DFT results

PBE predicts that the (100) face of HfO$_{2}$ (hafnium dioxide) (Pca2$_{1}$, no. 29) (5.3 Å film) has a calculated VBM–CBM gap of 4.1 eV. Measurements on bulk HfO2 (phase not stated) find a band gap of 5.68 eV (approximate value).

LDA (VWN) gives a 2D sheet of HfSTe (P3m1, no. 156) (2 layers) a density of electronic states g(E) within roughly 0.2 eV on either side of the Fermi level of 0.243 states/eV per atom.

PBEsol predicts that Fe-site Cr (CrFe) (next to 6 Fe and 2 Mn) in MnFe$_{5}$ (P-3m1, no. 164) (20% Cr) (remark: doubtful) has a density of electronic states g(E) within roughly 0.4 eV on either side of the Fermi level of 0.941 states/eV per atom, a spin polarization near the Fermi level of 5.24 %, a cell spin magnetic moment of 8.506 Bohr magnetons and a max. atomic spin moment m$_{s}$ of 2.084 Bohr magnetons.

LDA predicts that In4SbP3 (P-43m) has an E$_{f}$ of -0.1 eV/atom.

RPBE predicts that Pd$_{2}$Au$_{3}$Sb$_{2}$Si$_{3}$ (P2/m, no. 10) has a calculated VBM–CBM gap of 0.0 eV.

RPBE predicts that a 2D sheet of HfTe$_{2}$ (hafnium ditelluride) (P-3m1, no. 164) (2 layers) has a calculated VBM–CBM gap of 0.0 eV.

PBE predicts that neutral Ru on the La site (RuLa) in LaRu$_{3}$C$_{2}$ (P6/mmm, no. 191) (36-atom cell, from the pure elements) has a formation energy of 2.6 eV.

LDA gives the (010) surface of HfZrIn2 (P21/m) (4.1 Å film) a work function of 4.3 eV.

PBE gives a GeSi$_{2}$(100) slab (C2/m, no. 12) (11.8 Å film, hydrogen-capped) an E$_{vac}$ − E$_{CBM}$ of 3.6 eV.

PET-OMat-S (machine-learned potential) predicts that IrNiSi$_{2}$ (Pmc2$_{1}$, no. 26) (remark: without LO-TO splitting) has a highest optical phonon frequency at Γ of 418 1/cm.

PBEsol predicts that a BaPbH$_{6}$(11-20) slab (R-3m, no. 166) (7.2 Å film) has an ionisation energy of 4.7 eV.

r²SCAN predicts that Ti-site Mg (MgTi) (site 2 of 2) in WTi$_{3}$C$_{4}$ (R-3m, no. 166) (1 in 12) has a density of electronic states g(E) within roughly 0.4 eV on either side of the Fermi level of 0.234 states/eV per atom.

PBEsol predicts that a 2D sheet of Sc$_{3}$SbTe$_{6}$ has an ionisation energy of 5.5 eV.

LDA predicts that a 2D sheet of ordered Sn$_{0.5}$Ge$_{0.5}$Se$_{0.5}$Te$_{0.5}$ (Pm, no. 6) (1 layer) (remark: doubtful) has an E$_{vac}$ − E$_{CBM}$ of 3.7 eV.

PBE+D3(BJ) gives Zr2N2ClBr (R3m) a calculated minimum direct band gap of 2.090 eV.

SCAN gives a neutral H interstitial in L12 Cu3Au (Pm-3m) (32-atom cell) a density of electronic states g(E) within roughly 0.4 eV on either side of the Fermi level of 0.280 states/eV per atom.

PBEsol predicts that a slab model of the (110) surface of NiAg (about 8 Å thick, with Cu for the outermost Ag) has a net spin moment of 0.2 μB/atom.

r²SCAN predicts that Zr2CN (P4/mmm) has a density of electronic states g(E) within roughly 0.4 eV on either side of the Fermi level of 0.235 states/eV per atom, a G$_{H}$ of 185.2 GPa, an E$_{Hill}$ of 445.0 GPa, a formation energy referenced to the Fm-3m phases of ZrN and ZrC of -55.23 meV per atom, a Poisson's ratio (Voigt–Reuss–Hill average) of 0.202 and a longitudinal wave speed c$_{L}$ in a polycrystal of 8.477 km/s.

PBE predicts that the (111) surface of diamond-cubic Ge (Fd-3m) (6.6 Å film, hydrogen-capped) has a slab thickness between the outermost non-H nuclei of 4.043 Å and a minimum interatomic distance excluding H atoms of 2.474 Å.

PBEsol gives a MgCuSn(110) slab (F-43m, no. 216) (4.4 Å film) a work function of 4.2 eV.

LDA gives a neutral Y-site vacancy (VY) in YOCl (yttrium oxychloride) (P4/nmm, no. 129) (24-atom cell) a mean outward displacement of first-shell atoms from the defect site of 0.153 Å and a largest displacement magnitude among host-lattice atoms of 0.156 Å.

PBEsol gives a neutral C vacancy in Zr3CN2 (P-3m1) (24-atom cell) a density of electronic states g(E) within roughly 0.4 eV on either side of the Fermi level of 0.301 states/eV per atom.

r²SCAN predicts that a sheet of TaSe2 has a work function of 5.5 eV.

PET-MAD-S 1.6 (machine-learned potential) gives Zr2SnPtS8 (C2/m) an E$_{f}$ of -1.1 eV/atom.